Compound  Space group  Theory  Phonon-limited resistivity along the most conductive direction at 300 K, including spin-orbit coupling [μΩ cm]  Resistivity anisotropy ρ_max/ρ_min with SOC  Phonon-limited resistivity at 77 K from the Ziman formula, including spin-orbit coupling [μΩ cm]  Relative temperature coefficient of the electron-phonon resistivity, d(ln ρ)/dT, at 300 K with spin-orbit coupling (SOC) [% per K]  Drude scattering time τ at 300 K (with SOC) [fs]  Unscreened plasma energy ħω_p (PBEsol, spin-orbit interaction included) [eV]
K3Tc4O12  Im-3m  PBEsol  6.10  1.00  0.25  0.536  27.8  5.37
NaCl-type ScBi  -  PBEsol  22.40  1.00  3.63  0.361  27.8  2.80
Hf2TlC MAX phase  -  PBEsol  8.76  7.94  2.00  0.383  25.8  3.92
BaZnSnAs  I4/mmm  PBEsol  24.40  32.64  8.01  0.341  6.7  4.50
ScHfN2  R-3m  PBEsol  10.03  1.02  0.66  0.482  10.6  6.75
Ta2Mo4C3N3  Imm2  PBEsol  7.00  4.17  0.59  0.475  55.7  2.88
Cs2Au5In8  P3m1  PBEsol  23.02  85.15  7.52  0.342  11.8  3.48